Simulation summary

crystal; method; remark; common logarithm of the high-pressure limiting rate coefficient in cm³ molecule⁻¹ s⁻¹ at 100 °C; common logarithm of the high-pressure limiting rate coefficient in cm³ molecule⁻¹ s⁻¹ at 200 °C; common logarithm of the high-pressure limiting rate coefficient in cm³ molecule⁻¹ s⁻¹ at 300 °C; common logarithm of the high-pressure limiting rate coefficient in cm³ molecule⁻¹ s⁻¹ at 400 °C
the gas-phase protolysis NbH3Cp2 + HCl → NbH2Cp2Cl + H2; transition-state theory with Eckart tunneling on r²SCAN-D4//ωB97X-D3(BJ); the same calculation in ωB97M-V missed its lab check on rates; -21.4; -19.5; -18.2; -17.2
abstraction B(CH3)3(g) + Br(g) → B(CH2)(CH3)2(g) + HBr(g); transition-state theory with Eckart tunneling on r²SCAN-D4//ωB97X-D3(BJ); -; -12.2; -12.0; -11.8; -11.7